Simulation summary

Crystal & Space group & Method & Interband ε2 (0.5 eV) & Interband ε2 (0.75 eV) & Interband ε2 (1 eV) & Interband ε2 (1.25 eV) & Interband ε2 (1.5 eV) & Interband ε2 (2 eV) \\
\hline
Ba$_4$CaSb$_3$O$_{12}$ & Im$\bar{3}$m, cubic & DFT-r2SCAN & 0.04 & 0.08 & 0.02 & 0.02 & 0.02 & 0.08 \\